DFT results

formula, system, method, remark, result
the gas-phase silylation MoCl5 + Si2H6 → Mo(SiH3)Cl4 + SiH3Cl, -, PBE0-D3(BJ) on a saddle from the learned potential OrbMol-v2, not checked against measurements; DFT didn't confirm this saddle, electronic energy of the doublet transition state relative to the separated reactants 44.0 kJ/mol
gas-phase ligand exchange Rh(hfac)(CO)2 + Al(CH3)3 → Rh(CH3)(CO)2 + Al(hfac)(CH3)2, hfac: hexafluoroacetylacetonate, ωB97M-V on a saddle from the learned potential OrbMol-v2, not checked against measurements; DFT didn't confirm this saddle, electronic energy of the transition state for step 2 of 2 on the singlet pathway relative to the separated reactants -77.3 kJ/mol